Computed values

Task: estimate the r2SCAN+DMFT at 600 K with a fixed double counting result for Mn2CoSn3 in Cmmm (double counting: fixed, kelvin: 600).
Answer: magnetic ions' share of the states at the poorer edge of the gap by DMFT, taken as 0 if there is no gap or a wide band sets it 0.00 %

Task: estimate the r2SCAN+DMFT at 600 K with a fixed double counting result for brezinaite (Cr3S4) in C2/m (double counting: fixed, kelvin: 600).
Answer: magnetic ions' share of the states at the poorer edge of the gap by DMFT, taken as 0 if there is no gap or a wide band sets it 0.00 %